Relaxed structures from a DFT study of interstitial Al at the perfect screw dislocation in Si (Fd-3m)

They can include metastable forms and reference structures, such as a clean host or a free molecule. Learned potentials proposed many of the starting structures, and made any amorphous part.

The defect in the dipole's cell (AlSi576, charge +1), relaxed in r2SCAN:
577
Lattice="20.3435 -18.8596 1.9249 19.8426 18.8596 -1.9245 0 0 15.3992" pbc="T T T"
Si 28.89 9.818 -0.953
Si 13.284 8.967 -0.693
Si 26.655 9.079 -0.732
Si 13.279 6.61 -0.628
Si 15.505 9.771 -0.553
Si 24.413 13.011 -0.572
Si 17.763 5.876 -0.461
Si 24.436 5.93 -0.53
Si 19.974 9.039 -0.491
Si 22.195 9.845 -0.533
Si 15.506 12.128 -0.522
Si 22.191 12.203 -0.481
Si 19.981 6.683 -0.449
Si 17.724 12.932 -0.442
Si 17.79 3.522 -0.32
Si 17.704 15.287 -0.307
Si 19.914 16.105 -0.286
Si 13.57 -0.454 0.049
Si 15.734 0.361 -0.029
Si 39.064 0.387 0.015
Si 19.848 18.456 -0.037
Si 5.599 0.442 0.085
Si 28.755 0.558 0.31
Si 24.639 -3.507 0.395
Si 13.504 -2.812 0.361
Si 5.487 2.786 0.361
Si 34.529 3.477 0.397
Si 26.858 -2.696 0.535
Si 32.309 2.66 0.52
Si 11.319 -3.702 0.645
Si 7.719 3.509 0.609
Si 11.307 -6.02 0.72
Si 7.711 5.883 0.703
Si 29.144 -6.674 0.835
Si 30.012 6.676 0.85
Si 30.022 9.034 0.924
Si 9.055 -6.683 1.046
Si 9.926 6.65 1.049
Si 9.926 9.014 0.968
Si 31.362 -5.915 1.175
Si 27.745 3.697 1.246
Si 27.759 6.015 1.171
Si 12.162 9.758 1.19
Si 25.545 9.854 1.24
Si 31.358 -3.546 1.276
Si 12.204 2.676 1.349
Si 14.412 5.839 1.34
Si 25.545 12.217 1.303
Si 6.764 -2.664 1.381
Si 16.632 6.643 1.438
Si 23.321 6.71 1.406
Si 16.628 9 1.388
Si 23.318 9.067 1.375
Si 18.848 9.805 1.433
Si 14.382 12.908 1.392
Si 4.545 -3.486 1.504
Si 33.583 -2.802 1.533
Si 25.563 2.797 1.53
Si 14.425 3.482 1.49
Si 21.103 5.905 1.483
Si 18.842 12.16 1.476
Si 21.058 12.968 1.467
Si 10.285 -0.55 1.604
Si 18.913 2.735 1.638
Si 21.124 3.549 1.616
Si 21.029 15.321 1.61
Si 33.496 -0.457 1.819
Si 25.487 0.437 1.841
Si 23.325 -0.381 1.919
Si 2.196 0.417 1.912
Si 12.405 0.353 1.884
Si 18.985 0.385 1.905
Si 35.713 0.362 1.924
Si 16.779 -0.433 1.956
Si 6.678 -0.339 2.031
Si 19.16 -16.121 2.186
Si 21.371 -15.305 2.205
Si 21.275 -3.541 2.209
Si 16.831 -2.785 2.186
Si 21.348 -12.95 2.335
Si 19.088 -6.701 2.339
Si 21.306 -5.894 2.349
Si 14.619 -3.589 2.291
Si 23.484 -2.722 2.254
Si 35.659 2.706 2.271
Si 4.362 3.575 2.287
Si 16.884 -12.218 2.376
Si 23.567 -12.148 2.409
Si 16.876 -9.86 2.426
Si 23.565 -9.791 2.441
Si 19.098 -9.057 2.382
Si 14.633 -5.944 2.421
Si 14.66 -13.021 2.468
Si 25.787 -6.631 2.512
Si 10.155 -2.773 2.513
Si 12.414 -9.089 2.625
Si 25.785 -8.985 2.577
Si 12.418 -6.741 2.632
Si 28.03 -3.501 2.577
Si 31.151 3.49 2.561
Si 28.024 -5.868 2.697
Si 8.813 2.867 2.656
Si 31.152 5.855 2.699
Si 28.769 0.582 2.792
Si 8.711 0.561 2.934
Si 28.893 9.832 2.903
Si 7.935 -5.866 3.038
Si 11.059 5.846 3.041
Si 32.511 -6.749 3.103
Si 28.903 2.883 3.085
Si 26.661 9.082 3.145
Si 7.947 -3.497 3.157
Si 30.24 -2.792 3.214
Si 11.061 3.48 3.183
Si 13.287 6.623 3.224
Si 26.655 6.727 3.155
Si 13.285 8.981 3.155
Si 24.436 5.935 3.329
Si 15.507 9.776 3.297
Si 22.192 9.839 3.314
Si 15.504 12.133 3.326
Si 24.409 13 3.267
Si 34.717 -3.596 3.445
Si 17.756 5.868 3.387
Si 19.975 6.677 3.397
Si 19.971 9.033 3.356
Si 22.189 12.196 3.365
Si 17.721 12.937 3.409
Si 3.395 -2.718 3.486
Si 15.563 2.697 3.474
Si 17.779 3.512 3.525
Si 24.45 3.581 3.453
Si 17.694 15.293 3.547
Si 36.927 -2.786 3.558
Si 22.241 2.769 3.563
Si 19.905 16.107 3.569
Si 26.758 -0.337 3.714
Si 3.242 -0.378 3.825
Si 36.876 -0.434 3.801
Si 15.604 0.355 3.83
Si 22.285 0.42 3.832
Si 39.083 0.386 3.846
Si 19.837 18.457 3.836
Si 13.379 -0.46 3.932
Si 20.097 -0.403 3.86
Si 5.407 0.436 3.901
Si 32.487 0.359 3.851
Si 30.361 -0.561 4.04
Si 22.495 -16.093 4.104
Si 18.034 -15.343 4.144
Si 17.95 -3.57 4.127
Si 20.16 -2.754 4.104
Si 24.632 -3.487 4.24
Si 13.491 -2.804 4.21
Si 5.473 2.795 4.212
Si 18.009 -12.987 4.28
Si 24.688 -12.931 4.336
Si 20.229 -12.179 4.27
Si 20.221 -9.822 4.31
Si 15.756 -6.726 4.334
Si 22.438 -6.658 4.299
Si 17.974 -5.925 4.258
Si 34.521 3.488 4.256
Si 13.54 -12.239 4.438
Si 15.759 -9.083 4.367
Si 22.444 -9.017 4.351
Si 24.66 -5.849 4.392
Si 26.849 -2.661 4.353
Si 32.297 2.683 4.391
Si 26.911 -12.151 4.507
Si 13.54 -9.886 4.504
Si 26.911 -9.796 4.518
Si 11.259 -3.526 4.46
Si 7.658 3.683 4.495
Si 11.267 -5.9 4.557
Si 7.67 6.002 4.569
Si 29.147 -6.689 4.686
Si 30.018 6.658 4.69
Si 29.14 -9.047 4.763
Si 9.931 9.019 4.817
Si 30.02 9.02 4.767
Si 9.051 -6.665 4.904
Si 9.922 6.662 4.893
Si 31.397 -6.022 5.014
Si 27.798 5.904 5.032
Si 31.416 -3.698 5.097
Si 27.796 3.535 5.118
Si 12.168 9.748 5.054
Si 25.53 9.877 5.09
Si 6.773 -2.695 5.201
Si 12.214 2.647 5.227
Si 14.41 5.829 5.192
Si 16.629 8.997 5.236
Si 23.312 9.069 5.226
Si 25.531 12.229 5.157
Si 14.388 12.903 5.249
Si 4.552 -3.502 5.341
Si 14.433 3.467 5.346
Si 21.095 5.908 5.332
Si 16.632 6.638 5.289
Si 23.312 6.712 5.257
Si 18.85 9.804 5.281
Si 18.847 12.161 5.323
Si 21.066 12.971 5.314
Si 33.601 -2.825 5.379
Si 25.574 2.792 5.38
Si 8.691 0.531 5.454
Si 18.905 2.737 5.484
Si 21.115 3.554 5.463
Si 21.042 15.328 5.454
Si 33.654 -0.471 5.672
Si 6.572 -0.372 5.734
Si 18.964 0.385 5.731
Si 25.678 0.447 5.656
Si 16.776 -0.435 5.758
Si 23.454 -0.371 5.762
Si 2.2 0.415 5.81
Si 35.819 0.361 5.785
Si 12.3 0.323 5.878
Si 19.167 -16.124 6.03
Si 16.824 -2.785 6.027
Si 21.379 -15.313 6.051
Si 14.614 -3.595 6.136
Si 21.285 -3.531 6.063
Si 23.5 -2.714 6.111
Si 35.675 2.702 6.113
Si 4.359 3.573 6.142
Si 21.355 -12.957 6.183
Si 16.884 -12.212 6.229
Si 19.1 -9.051 6.235
Si 19.093 -6.695 6.193
Si 21.313 -5.887 6.201
Si 14.662 -13.014 6.327
Si 23.574 -12.154 6.259
Si 16.878 -9.855 6.278
Si 23.567 -9.797 6.289
Si 14.632 -5.949 6.262
Si 12.409 -9.088 6.447
Si 25.795 -9.014 6.42
Si 12.409 -6.731 6.434
Si 25.788 -6.65 6.355
Si 28.003 -3.495 6.395
Si 8.822 2.754 6.362
Si 31.129 3.488 6.436
Si 28.016 -5.866 6.539
Si 10.164 -2.883 6.506
Si 30.34 -0.544 6.573
Si 31.137 5.859 6.556
Si 28.89 9.818 6.746
Si 10.267 -0.578 6.783
Si 7.918 -5.861 6.896
Si 30.249 -2.873 6.944
Si 11.043 5.844 6.885
Si 32.523 -6.765 6.972
Si 7.917 -3.496 7.035
Si 11.03 3.476 7.005
Si 26.649 6.733 6.96
Si 13.288 8.961 7.008
Si 26.655 9.081 6.969
Si 28.91 2.801 7.06
Si 13.28 6.606 7.073
Si 15.507 9.767 7.146
Si 24.413 13.011 7.128
Si 17.763 5.876 7.239
Si 24.436 5.931 7.17
Si 19.974 9.04 7.208
Si 22.195 9.846 7.167
Si 15.51 12.125 7.177
Si 22.19 12.204 7.218
Si 34.71 -3.602 7.307
Si 3.416 -2.719 7.327
Si 15.58 2.704 7.333
Si 24.445 3.576 7.299
Si 19.98 6.683 7.251
Si 17.727 12.93 7.257
Si 36.921 -2.79 7.423
Si 22.234 2.769 7.403
Si 17.79 3.522 7.38
Si 17.708 15.285 7.393
Si 19.917 16.104 7.413
Si 22.28 0.416 7.635
Si 32.422 0.352 7.571
Si 13.569 -0.453 7.749
Si 3.374 -0.376 7.683
Si 20.075 -0.403 7.686
Si 26.643 -0.384 7.706
Si 36.879 -0.44 7.691
Si 15.733 0.363 7.672
Si 39.067 0.386 7.713
Si 19.855 18.456 7.661
Si 5.598 0.442 7.782
Si 28.744 0.578 7.943
Si 22.49 -16.091 7.965
Si 18.043 -15.34 7.989
Si 17.941 -3.565 7.973
Si 20.152 -2.753 7.95
Si 18.014 -12.986 8.127
Si 20.233 -12.18 8.115
Si 22.436 -6.665 8.148
Si 17.966 -5.921 8.107
Si 24.633 -3.508 8.093
Si 13.504 -2.812 8.06
Si 5.487 2.786 8.06
Si 34.532 3.468 8.098
Si 24.69 -12.931 8.196
Si 20.223 -9.825 8.157
Si 15.753 -9.082 8.218
Si 22.445 -9.021 8.198
Si 15.746 -6.724 8.185
Si 24.66 -5.866 8.24
Si 26.853 -2.701 8.227
Si 32.303 2.669 8.227
Si 13.529 -12.229 8.291
Si 11.319 -3.701 8.345
Si 7.719 3.509 8.309
Si 26.905 -12.132 8.404
Si 13.525 -9.864 8.352
Si 26.907 -9.782 8.394
Si 11.307 -6.02 8.42
Si 7.711 5.883 8.403
Si 29.146 -6.682 8.529
Si 30.014 6.674 8.548
Si 29.144 -9.044 8.613
Si 30.022 9.033 8.623
Si 9.055 -6.683 8.746
Si 9.926 6.65 8.749
Si 9.927 9.014 8.668
Si 31.383 -5.98 8.85
Si 27.742 3.694 8.945
Si 27.761 6.014 8.871
Si 12.164 9.752 8.892
Si 25.544 9.854 8.942
Si 31.36 -3.615 8.983
Si 12.204 2.677 9.05
Si 14.41 5.842 9.045
Si 25.545 12.218 9.003
Si 6.764 -2.663 9.08
Si 16.632 6.644 9.139
Si 23.321 6.711 9.106
Si 16.628 9 9.089
Si 23.318 9.068 9.075
Si 18.848 9.805 9.133
Si 14.386 12.911 9.086
Si 4.545 -3.486 9.203
Si 33.579 -2.806 9.231
Al 30.756 -0.847 9.243
Si 25.56 2.799 9.229
Si 14.425 3.485 9.192
Si 21.102 5.905 9.183
Si 18.842 12.16 9.177
Si 21.059 12.968 9.167
Si 10.285 -0.549 9.304
Si 18.913 2.736 9.338
Si 21.123 3.549 9.316
Si 21.032 15.321 9.31
Si 33.54 -0.444 9.517
Si 25.488 0.441 9.539
Si 23.325 -0.382 9.618
Si 2.201 0.418 9.61
Si 12.404 0.353 9.584
Si 18.984 0.386 9.605
Si 35.765 0.362 9.647
Si 16.779 -0.432 9.655
Si 6.677 -0.339 9.73
Si 19.159 -16.122 9.885
Si 21.371 -15.305 9.905
Si 21.275 -3.541 9.909
Si 16.831 -2.785 9.886
Si 21.349 -12.95 10.035
Si 19.088 -6.702 10.038
Si 21.307 -5.895 10.048
Si 14.619 -3.589 9.991
Si 23.485 -2.724 9.955
Si 35.662 2.705 9.977
Si 4.363 3.576 9.986
Si 16.883 -12.221 10.076
Si 23.568 -12.147 10.109
Si 16.875 -9.863 10.125
Si 23.567 -9.789 10.14
Si 19.098 -9.058 10.082
Si 14.632 -5.944 10.121
Si 14.659 -13.026 10.168
Si 25.793 -6.628 10.21
Si 10.154 -2.773 10.213
Si 12.415 -9.09 10.325
Si 25.788 -8.984 10.276
Si 12.417 -6.741 10.332
Si 28.022 -3.498 10.267
Si 31.156 3.496 10.271
Si 28.035 -5.868 10.395
Si 8.813 2.868 10.355
Si 31.152 5.86 10.4
Si 28.756 0.583 10.545
Si 8.711 0.562 10.633
Si 28.892 9.831 10.602
Si 7.935 -5.865 10.738
Si 11.059 5.848 10.742
Si 32.518 -6.758 10.805
Si 28.912 2.891 10.784
Si 26.662 9.079 10.845
Si 7.947 -3.496 10.857
Si 30.234 -2.807 10.918
Si 11.061 3.482 10.883
Si 13.285 6.63 10.93
Si 26.658 6.722 10.857
Si 13.281 8.991 10.865
Si 24.436 5.935 11.028
Si 15.505 9.78 10.997
Si 22.192 9.839 11.014
Si 15.501 12.138 11.028
Si 24.409 13.001 10.967
Si 34.72 -3.591 11.148
Si 17.756 5.869 11.087
Si 19.975 6.677 11.097
Si 19.971 9.033 11.056
Si 22.188 12.196 11.066
Si 17.721 12.937 11.11
Si 3.397 -2.717 11.186
Si 15.563 2.697 11.174
Si 17.779 3.512 11.226
Si 24.451 3.581 11.155
Si 17.698 15.292 11.248
Si 36.934 -2.787 11.258
Si 22.241 2.769 11.262
Si 19.909 16.108 11.269
Si 26.73 -0.351 11.423
Si 3.243 -0.377 11.525
Si 36.91 -0.438 11.518
Si 15.604 0.355 11.53
Si 22.284 0.419 11.532
Si 19.847 18.457 11.544
Si 13.379 -0.46 11.631
Si 20.096 -0.403 11.558
Si 5.408 0.437 11.601
Si 32.476 0.357 11.56
Si 39.107 0.386 11.551
Si 22.496 -16.093 11.804
Si 18.037 -15.343 11.845
Si 17.95 -3.571 11.826
Si 20.16 -2.755 11.804
Si 24.632 -3.491 11.941
Si 13.49 -2.804 11.909
Si 30.334 -0.546 11.934
Si 5.474 2.796 11.912
Si 18.009 -12.987 11.981
Si 24.689 -12.93 12.036
Si 20.23 -12.179 11.97
Si 20.222 -9.822 12.009
Si 15.755 -6.727 12.033
Si 22.438 -6.659 11.997
Si 17.973 -5.926 11.957
Si 34.517 3.482 11.961
Si 13.542 -12.24 12.139
Si 15.759 -9.084 12.066
Si 22.445 -9.018 12.05
Si 24.662 -5.853 12.092
Si 26.854 -2.673 12.059
Si 32.287 2.684 12.105
Si 26.912 -12.15 12.206
Si 13.54 -9.887 12.203
Si 26.912 -9.794 12.218
Si 11.258 -3.526 12.159
Si 7.659 3.685 12.195
Si 11.267 -5.9 12.256
Si 7.67 6.004 12.269
Si 29.148 -6.684 12.389
Si 30.017 6.657 12.393
Si 29.142 -9.044 12.462
Si 9.93 9.025 12.519
Si 30.019 9.02 12.467
Si 9.051 -6.665 12.604
Si 9.923 6.666 12.593
Si 31.398 -6.014 12.705
Si 27.8 5.893 12.733
Si 31.425 -3.689 12.815
Si 27.805 3.518 12.834
Si 12.159 9.774 12.761
Si 25.53 9.876 12.789
Si 6.773 -2.695 12.901
Si 12.213 2.648 12.927
Si 14.409 5.83 12.893
Si 16.628 9 12.936
Si 23.313 9.068 12.925
Si 25.532 12.229 12.856
Si 14.384 12.912 12.95
Si 4.552 -3.502 13.041
Si 14.433 3.468 13.046
Si 21.095 5.908 13.032
Si 16.631 6.64 12.989
Si 23.313 6.711 12.957
Si 18.85 9.804 12.981
Si 18.846 12.161 13.024
Si 21.065 12.971 13.015
Si 33.609 -2.812 13.081
Si 25.575 2.79 13.081
Si 8.691 0.532 13.154
Si 18.905 2.736 13.184
Si 21.116 3.553 13.163
Si 21.041 15.327 13.155
Si 33.659 -0.459 13.394
Si 6.572 -0.371 13.435
Si 18.965 0.385 13.43
Si 25.668 0.447 13.369
Si 16.776 -0.437 13.457
Si 23.448 -0.374 13.462
Si 2.206 0.416 13.513
Si 35.826 0.364 13.477
Si 12.301 0.323 13.577
Si 19.17 -16.124 13.732
Si 16.824 -2.786 13.726
Si 21.381 -15.312 13.751
Si 14.614 -3.595 13.835
Si 21.286 -3.532 13.762
Si 23.502 -2.716 13.813
Si 35.678 2.703 13.815
Si 4.36 3.575 13.842
Si 21.356 -12.957 13.883
Si 16.882 -12.215 13.929
Si 19.099 -9.052 13.934
Si 19.092 -6.696 13.892
Si 21.313 -5.888 13.9
Si 14.658 -13.018 14.029
Si 23.575 -12.154 13.959
Si 16.877 -9.857 13.978
Si 23.567 -9.798 13.989
Si 14.632 -5.949 13.962
Si 12.408 -9.088 14.147
Si 25.794 -9.015 14.12
Si 12.408 -6.731 14.133
Si 25.787 -6.652 14.056
Si 28.009 -3.499 14.106
Si 8.822 2.755 14.062
Si 31.116 3.488 14.145
Si 28.012 -5.867 14.241
Si 10.164 -2.883 14.206
Si 31.134 5.856 14.259
Si 10.267 -0.577 14.482
Si 30.367 -0.551 14.458
Si 7.918 -5.861 14.596
Si 30.252 -2.872 14.644
Si 11.042 5.845 14.584
Si 32.506 -6.729 14.693
Si 7.917 -3.496 14.735
Si 11.03 3.477 14.704
Si 26.649 6.731 14.659
Si 28.909 2.765 14.778
Si 34.715 -3.595 15.009
Si 3.416 -2.719 15.028
Si 15.581 2.702 15.031
Si 24.447 3.575 15
Si 36.923 -2.784 15.118
Si 22.235 2.768 15.103
Si 32.412 0.338 15.282
Si 22.278 0.416 15.337
Si 3.376 -0.376 15.387
Si 20.074 -0.404 15.385
Si 26.652 -0.373 15.407
Si 36.874 -0.435 15.39
Si 20.152 -2.754 15.649
Si 22.492 -16.091 15.666
Si 18.045 -15.338 15.689
Si 17.941 -3.566 15.672
Si 18.015 -12.984 15.827
Si 20.233 -12.179 15.815
Si 22.436 -6.665 15.848
Si 17.966 -5.922 15.806
Si 24.691 -12.93 15.896
Si 20.223 -9.824 15.857
Si 15.752 -9.082 15.917
Si 22.444 -9.021 15.898
Si 15.746 -6.725 15.884
Si 24.658 -5.864 15.94
Si 13.524 -12.229 15.992
Si 26.906 -12.13 16.104
Si 13.524 -9.864 16.051
Si 26.908 -9.779 16.095
Si 29.144 -9.038 16.314
